DFT results

crystal	method	heat of formation [eV atom⁻¹]
marcasite-type chromium diantimonide	DFT-r2SCAN	-0.08